DFT results

- Hg4InSbSe4 [R3m, #160]: r2SCAN+rVV10 ΔEf -0.22 eV/atom
- LiMgRhH6 [F-43m]: r²SCAN ΔEf -0.41 eV/atom
- Cr3Co27Pt10 [P-6m2, #187]: r²SCAN ΔEf -0.10 eV/atom
- Li3IrO3 [P42/mnm, #136]: r²SCAN ΔEf -1.59 eV/atom
- Sn2TeS2 [R-3m, #166]: rev-vdW-DF2 ΔEf -0.28 eV/atom
- Ag2TeO2 [P21, #4]: r2SCAN+rVV10 ΔEf -0.63 eV/atom
- ScMn4C3 [P4/mmm, #123]: r²SCAN ΔEf 0.02 eV/atom
- MgZrSe3 [R-3, #148]: r2SCAN+rVV10 ΔEf -1.47 eV/atom
- Na4WSe4S [P212121, #19]: r²SCAN ΔEf -0.96 eV/atom
- Na2Ni3TiO6 [C2/m, #12]: r²SCAN ΔEf -1.87 eV/atom
- Sn3Si3Bi [P1]: r²SCAN ΔEf 0.06 eV/atom
- LiYF4 [I41/a, #88]: r²SCAN ΔEf -4.06 eV/atom
- Ca2Ga2Te5 [Pna21, #33], no spin: r²SCAN ΔEf -1.03 eV/atom
- Bi [R-3m, #166]: r2SCAN+rVV10 ΔEf 0.02 eV/atom
- Co3B2 [Cmc21]: r²SCAN ΔEf -0.14 eV/atom
- Fe5GaGe2 [I4/mmm, #139]: r²SCAN ΔEf 0.01 eV/atom